When the model's 13 Zn atoms bonded to four O in the amorphous InGaZnO4 in a stack of amorphous HfO₂ on an amorphous InGaZnO₄ substrate is calculated with PBEsol on HSE06 geometries (remark: atoms' shifts narrowly missed their lab check; one small model of the interface), the average Zn 2p binding-energy shift in the initial-state approximation, referenced to the mean of the zinc atoms inside the amorphous InGaZnO₄ is -0.10 eV, the minimum initial-state Zn 2p core-level shift relative to the mean line inside the amorphous InGaZnO₄ is -0.72 eV and the highest initial-state Zn 2p binding energy shift with respect to the average inside the a-InGaZnO₄ is 0.57 eV.